{"compound": "tetragonal (P42/nmc) Hf0.5Zr0.5O2 with Ga on 3.12% of the cation sites, Sc on 3.12% of the cation sites and compensating vacancies on 1.56% of the O sites", "system": "stress-free, one quasi-random Hf15Zr15GaScO63 cell", "method": "r2SCAN+rVV10", "remark": "the tetragonal cell is distorted, and is tetragonal only on average", "mean net Bader charge of Zr [e]": 2.70}
{"compound": "o-ZrO2 (Pca2₁, polar) with 3.12% of O sites vacant and uncompensated", "system": "sharing the in-plane lattice of the polar phase's (001) film at +2% biaxial strain, in the orientation where its own energy is lowest, Zr32O62 computational cell", "method": "r2SCAN+rVV10", "mean net Bader charge of Zr [e]": 2.61, "mean net Bader charge of O [e]": -1.35}